AgCuZn2 in R-3m, no. 166, (11-20) surface plane, 5.5 Å film by r2SCAN meta-GGA (remark: doubtful: it includes the strain energy of another functional's geometry) => surface formation energy 1.1 J m-2
HfTi3N in Pmn2_1, no. 31 by r2SCAN meta-GGA => lattice parameter a 5.985 Å, lattice parameter b 5.369 Å, lattice constant c 4.838 Å
Nb5AlSn2 in C2/c, no. 15, Ta_Nb center (15-fold site), 1 in 20 by HISS (remark: doubtful: the cells may differ in a second way, such as a distortion that only some of them made, so their differences needn't come from the stated change) => electronic DOS in a window of about ±0.4 eV centered on the Fermi energy 0.399 states/eV per atom
In3PAs2 in P-3m1, no. 164, neutral Vac_P center, 24-atom cell by DFT (PBEsol) => mean outward displacement of first-shell atoms from the defect site 0.119 Å, maximum atomic displacement in the host lattice 0.119 Å
NpIrSn in P-62m by r2SCAN meta-GGA (remark: doubtful: the cell isn't fully relaxed) => electronic DOS in a window of about ±0.4 eV centered on the Fermi energy 0.835 states/eV per atom, degree of spin polarisation around E_F 54.14 %, maximum atom-resolved spin moment 3.636 Bohr magnetons
PtV2S6 in C2/m, no. 12, two-dimensional structure, 2 layers by rVV10 => electronic DOS in a window of about ±0.2 eV centered on the Fermi energy 0.197 states/eV per atom
IrPt2CuAl8 in C222, no. 21, neutral Vac_Al center (next to 11 Al, 1 Cu, 1 Ir and 2 Pt), 36-atom cell by HSE06 hybrid DFT => electronic DOS in a window of about ±0.4 eV centered on the Fermi energy 0.307 states/eV per atom
Sc6MoAs2 in P-62m by DFT (PBEsol) => E_form -0.7 eV/atom
Fe4Ni3Pt3Cu2 in I4/mmm, no. 139 by DFT (PBEsol) => net magnetization 1.1 μ_B/atom
Fe8Co6MnNi in Fmmm by SCAN+rVV10 => net magnetization 2.4 μ_B/atom
CaRhNiSi2 in I-4m2, (100) surface, 7.9 Å film by MACE-MPA-0 (machine-learned potential) => surface formation energy 1.3 J m-2
Ag2ZnF5 in Cc, no. 9, Cd_Zn center, 1 in 4 by GAM (remark: doubtful: the average over energy may be far from the value at the Fermi level itself, and can even change the other way) => electronic DOS in a window of about ±0.4 eV centered on the Fermi energy 0.449 states/eV per atom